1. orthorhombic PbCl2, (001) face, film thickness 5.0 Å: PET-OMAD-S (machine-learned potential) surface energy σ 0.24 J/m^2
2. SrRhCoAs2 [I-4m2], (100) face, film thickness 5.9 Å: HSE12 (remark: doubtful: it includes the strain energy of another functional's geometry) surface energy σ 1.12 J/m^2
3. BaSrPdGa [R3m], (11-20) face, film thickness 4.4 Å: HSE06 (remark: doubtful: it includes the strain energy of another functional's geometry) surface energy σ 0.49 J/m^2
4. D024 ZrPd3, (0001) face, film thickness 11.5 Å: WC (remark: doubtful: it includes the strain energy of another functional's geometry) surface energy σ 1.89 J/m^2
5. BaInAs [Pnma], (100) face, film thickness 7.8 Å: HSE06 (remark: doubtful: it includes the strain energy of another functional's geometry) surface energy σ 0.72 J/m^2
6. Ta2W2VC5 [I4/mmm], (110) face, film thickness 8.7 Å: PET-OMAD-S (machine-learned potential) surface energy σ 1.29 J/m^2
7. RhCu3Al6 [P3m1], (11-20) surface, 8.3 Å film: PET-MAD-S 1.6 (machine-learned potential) surface energy σ 1.42 J/m^2
8. La5AgZn4 [P4/mmm], (110) face, film thickness 5.3 Å: PET-OMat-S (machine-learned potential) (remark: doubtful: the cells may differ in a second way, such as a distortion that only some of them made, so their differences needn't come from the stated change) surface energy σ 0.68 J/m^2
9. NiCu2 [P-3m1], (0001) face, film thickness 12.2 Å: HSE06 (remark: doubtful: it includes the strain energy of another functional's geometry) surface energy σ 1.37 J/m^2
10. Nb3AsP2 [Fdd2], (010) surface, 7.1 Å film: PBEsol surface energy σ 2.25 J/m^2
11. Mg2Pt3Al [Cmmm], (010) face, film thickness 18.5 Å: HSE06 (remark: doubtful: it includes the strain energy of another functional's geometry) surface energy σ 1.72 J/m^2
12. La2Ag2SiSn [P3m1], (11-20) face, film thickness 9.3 Å: PET-OMAD-S (machine-learned potential) surface energy σ 1.01 J/m^2
13. GaInAs2 [Pmc21], (110) face, film thickness 3.6 Å: optB88-vdW (remark: doubtful: it includes the strain energy of another functional's geometry) surface energy σ 0.49 J/m^2
14. Nb4Mo [I4/m], (100) surface, 10.9 Å film: HISS (remark: doubtful: it includes the strain energy of another functional's geometry) surface energy σ 2.91 J/m^2
15. Lu2Cu2In [P4/mbm], (101) face, film thickness 9.8 Å: AM05 (remark: doubtful: it includes the strain energy of another functional's geometry) surface energy σ 1.63 J/m^2
16. CaLa2O2 [I4/mmm], (100) face, film thickness 8.2 Å: HSE06 (remark: doubtful: it includes the strain energy of another functional's geometry) surface energy σ 0.56 J/m^2
17. BaCaZnIn [F-43m], (110) surface, 5.5 Å film: r2SCAN surface energy σ 0.44 J/m^2
18. Zr3W3N4 [C2], (100) face, film thickness 3.9 Å: HSE12s (remark: doubtful: it includes the strain energy of another functional's geometry) surface energy σ 2.26 J/m^2
19. Mg3Y3Au2Cu [P-62m], (10-10) surface, 6.5 Å film: WC (remark: doubtful: it includes the strain energy of another functional's geometry) surface energy σ 1.49 J/m^2
20. In3NP2 [Cmc21], (110) face, film thickness 7.7 Å: N12 (remark: doubtful: it includes the strain energy of another functional's geometry) surface energy σ 0.52 J/m^2
21. Ca2MgO3 [P-3m1], (11-20) face, film thickness 4.9 Å: LDA (remark: doubtful: it includes the strain energy of another functional's geometry) surface energy σ 2.08 J/m^2
22. Cs2AgCl [Cmcm], (001) face, film thickness 19.5 Å: PBEsol surface energy σ 0.19 J/m^2
23. BeZn3Se4 [I-42m], (100) face, film thickness 11.0 Å: PET-OMat-S+D3(BJ) (machine-learned potential) surface energy σ 1.26 J/m^2
24. Sc2CoSi2 [P4/mbm], (100) surface, 15.2 Å film: HSE06 (remark: doubtful: it includes the strain energy of another functional's geometry) surface energy σ 1.93 J/m^2